First-principles data

Task: estimate the r2SCAN meta-GGA result for HfTiVN3 (P-3m1) (P-3m1-ordered, unlike-pair fraction 0%).
Answer: density of electronic states g(E) within roughly 0.4 eV on either side of the Fermi level 0.488 states/eV per atom and energy relative to the P3m1 ordering 6.865 meV atom⁻¹

Q: What does PBE+D3(BJ) give for Hf3V2Se10 (P-3m1)?
A: The density of electronic states g(E) within roughly 0.4 eV on either side of the Fermi level is 0.405 states/eV per atom, the electron spin polarization in an energy window around EF is 59.76 % and the highest spin magnetic moment among all atomic sites is 1.269 Bohr magnetons.

Q: What does DFT-LDA give for Cr3SnO8 (C2/m) (+2.25% biaxial strain in the (001) plane, other dimensions held)?
A: The density of electronic states g(E) within roughly 0.4 eV on either side of the Fermi level is 0.350 states/eV per atom, the highest spin magnetic moment among all atomic sites is 1.998 Bohr magnetons, the strain energy Es is 15.98 meV atom⁻¹ and the average in-plane normal stress (+ tensile, − compressive) is 11.78 GPa.

Task: estimate the DFT (PBEsol) result for Si (R-3m) (at a pressure of 10 GPa).
Answer: density of electronic states g(E) within roughly 0.4 eV on either side of the Fermi level 0.407 states/eV per atom and enthalpy relative to the Pm-3m phase 10.00 meV atom⁻¹

Q: What does DFT (PBE) give for Ta2Zr4CN5 (P3m1) (cell parameters taken from Ta2Mo4CN5)?
A: The density of electronic states g(E) within roughly 0.4 eV on either side of the Fermi level is 0.440 states/eV per atom.

Q: What does DFT (PBE) give for MgNi2AgGe2 (Pmn2_1) ([100]–[010] shear strain: +2.25%)?
A: The density of electronic states g(E) within roughly 0.4 eV on either side of the Fermi level is 0.406 states/eV per atom, the strain energy Es is 0.348 meV atom⁻¹ and the τ_shear is 0.283 GPa.

Q: What does DFT (PBE) give for orthorhombic Mo2C?
A: The density of electronic states g(E) within roughly 0.4 eV on either side of the Fermi level is 0.590 states/eV per atom.

Task: estimate the DFT (PBE) result for WSn3S8 (R-3m).
Answer: density of electronic states g(E) within roughly 0.4 eV on either side of the Fermi level 0.395 states/eV per atom

Q: What does LAK give for W3C (Pnma) (cell parameters taken from Cr3C)?
A: The density of electronic states g(E) within roughly 0.4 eV on either side of the Fermi level is 0.345 states/eV per atom.

Q: What does DFT (PBEsol) give for InAu3O2 (Pmma) (uniaxial strain ε = +2.25% along [001])?
A: The density of electronic states g(E) within roughly 0.4 eV on either side of the Fermi level is 0.204 states/eV per atom, the strain energy Es is 0.337 meV atom⁻¹ and the axial stress under uniaxial loading (tensile positive) is 0.326 GPa.

Task: estimate the MS2 result for Zr4Al3C6 (P6_3/mmc) (uniaxial strain ε = +3% along [0001]).
Answer: density of electronic states g(E) within roughly 0.4 eV on either side of the Fermi level 0.094 states/eV per atom

Q: What does r2SCAN+rVV10 give for W2NbMoGe2Si6 (Pm)?
A: The density of electronic states g(E) within roughly 0.4 eV on either side of the Fermi level is 0.214 states/eV per atom.

Q: What does DFT (PBEsol) give for Fe5Pt2Ni4Ag (Pmm2) ([010]–[001] shear strain: +0.75%)?
A: The density of electronic states g(E) within roughly 0.4 eV on either side of the Fermi level is 0.862 states/eV per atom, the electron spin polarization in an energy window around EF is -46.49 %, the highest spin magnetic moment among all atomic sites is 2.798 Bohr magnetons, the strain energy Es is 0.300 meV atom⁻¹ and the τ_shear is 1.037 GPa.

Q: What does DFT (PBE) give for BaPb3Al2Bi2O12 (I4mm) (remark: doubtful)?
A: The density of electronic states g(E) within roughly 0.4 eV on either side of the Fermi level is 0.206 states/eV per atom.

Q: What does rVV10 give for WHf3S4Te4 (P3m1)?
A: The density of electronic states g(E) within roughly 0.4 eV on either side of the Fermi level is 0.566 states/eV per atom.

Task: estimate the optB88-vdW result for WV3SeTe7 (Pm).
Answer: density of electronic states g(E) within roughly 0.4 eV on either side of the Fermi level 0.766 states/eV per atom

Task: estimate the LAK result for TiTa2Co9 (P4/mmm) (at 2.5 GPa).
Answer: density of electronic states g(E) within roughly 0.4 eV on either side of the Fermi level 0.741 states/eV per atom

Q: What does WC give for TiNbVN3 (P-6m2) (P-6m2-ordered, unlike-pair fraction 14%)?
A: The density of electronic states g(E) within roughly 0.4 eV on either side of the Fermi level is 0.463 states/eV per atom.

Task: estimate the r2SCAN meta-GGA result for ZrNb7N8 (Cmmm).
Answer: density of electronic states g(E) within roughly 0.4 eV on either side of the Fermi level 0.430 states/eV per atom

Task: estimate the rev-vdW-DF2 result for NbSn3Se8 (P-6m2) (uniaxial strain ε = +2.4% along [11-20]).
Answer: density of electronic states g(E) within roughly 0.4 eV on either side of the Fermi level 0.464 states/eV per atom

Q: What does DFT (PBEsol) give for BaScIr6Si4 (P6/mmm) (at 12 GPa) (remark: doubtful)?
A: The density of electronic states g(E) within roughly 0.4 eV on either side of the Fermi level is 0.324 states/eV per atom.

Task: estimate the r2SCAN meta-GGA result for MnFeNi2 (P4/mmm) ((001)-plane biaxial strain: -1%).
Answer: density of electronic states g(E) within roughly 0.4 eV on either side of the Fermi level 0.633 states/eV per atom and highest spin magnetic moment among all atomic sites 3.370 Bohr magnetons

Q: What does DFT (PBEsol) give for alpha-Ti3C2Si ((0001)-plane biaxial strain: -0.8%)?
A: The density of electronic states g(E) within roughly 0.4 eV on either side of the Fermi level is 0.305 states/eV per atom, the strain energy Es is 2.077 meV atom⁻¹ and the average in-plane normal stress (+ tensile, − compressive) is -3.453 GPa.

Task: estimate the DFT (PBE) result for Li18Pb5Si3 (P3m1).
Answer: density of electronic states g(E) within roughly 0.4 eV on either side of the Fermi level 0.230 states/eV per atom

Q: What does optB86b-vdW give for SnGeSi5C5 (Cm)?
A: The density of electronic states g(E) within roughly 0.4 eV on either side of the Fermi level is 0.150 states/eV per atom.

Task: estimate the DFT (PBE) result for ZrNbO4 (P2_1/m) (cell parameters taken from ZrTiO4) (remark: doubtful).
Answer: density of electronic states g(E) within roughly 0.4 eV on either side of the Fermi level 0.522 states/eV per atom

Task: estimate the BLYP result for Fe2CoCu (P4/mmm).
Answer: density of electronic states g(E) within roughly 0.4 eV on either side of the Fermi level 0.818 states/eV per atom, electron spin polarization in an energy window around EF -26.90 % and highest spin magnetic moment among all atomic sites 2.528 Bohr magnetons

Q: What does DFT-LDA give for TiMo4Cr3N8 (P3m1) (at 2 GPa)?
A: The density of electronic states g(E) within roughly 0.4 eV on either side of the Fermi level is 0.558 states/eV per atom.

Task: estimate the DFT-LDA result for MnFe4B2P (I4/mcm) ((100)-plane biaxial strain: -3%).
Answer: density of electronic states g(E) within roughly 0.4 eV on either side of the Fermi level 1.104 states/eV per atom, electron spin polarization in an energy window around EF -10.66 % and highest spin magnetic moment among all atomic sites 1.473 Bohr magnetons

Task: estimate the DFT (PBEsol) result for Zr3CN2 (P-3m1).
Answer: density of electronic states g(E) within roughly 0.4 eV on either side of the Fermi level 0.291 states/eV per atom and E_rel (reference: C2/m ordering, 44% unlike pairs) 8.787 meV atom⁻¹

Task: estimate the TPSS result for Hf2ZrMoN4 (P3m1).
Answer: density of electronic states g(E) within roughly 0.4 eV on either side of the Fermi level 0.398 states/eV per atom

Task: estimate the r2SCAN meta-GGA result for TiZr2Ta5Si4 (Cmm2) (-2% uniaxial strain along [010]).
Answer: density of electronic states g(E) within roughly 0.4 eV on either side of the Fermi level 0.547 states/eV per atom, strain energy Es 6.264 meV atom⁻¹ and axial stress under uniaxial loading (tensile positive) -6.281 GPa